1. α-cristobalite SiO₂(101) surface with 4.9 single silanol groups per nm², band of the symmetric Si-Cl stretch of Cl bonded to Si (one mode per cell) at the reacting site after the step O-H* + Si(nPr)Cl3 → O-SiCl3* + C3H8, 1.6 nm² per periodic cell: rev-vdW-DF2 (remark: not checked against measurements; the product may have lower forms; less sure, as it couples to atoms that were held) infrared intensity per cell for polarization perpendicular to the surface 32 km/mol